Calculated properties

Ir adatom on free-standing graphene with a hexavacancy (one six-membered ring missing) whose 6 rim atoms are replaced by O
functional: r2SCAN+rVV10
remark: this method missed its lab check
E_TS − E_free atom for penetration through the sheet: -0.50 eV
ΔE_TS for passing through the sheet (ref. adatom on pristine sheet): 0.69 eV

one B atom on free-standing pristine monolayer 1H-MoS2
functional: HSE06-D3(BJ) on r2SCAN+rVV10 geometries
remark: r2SCAN+rVV10 missed the one such barrier measured; the top may be in a higher spin state; the top is a crossing of two spin states, not a saddle; partly strain, at r2SCAN+rVV10's lattice constant
TS energy for crossing the sheet (free-atom reference): -2.27 eV

one Si atom on free-standing graphene with a 21.8° tilt boundary of pentagons and heptagons
functional: HSE06-D3(BJ) on r2SCAN+rVV10 geometries
remark: r2SCAN+rVV10 missed the one such barrier measured; bonds of the sheet break open; partly strain, at r2SCAN+rVV10's lattice constant
TS energy for crossing the sheet (free-atom reference): 2.67 eV
saddle-point energy for passage through the sheet, relative to the pristine-sheet adatom: 3.21 eV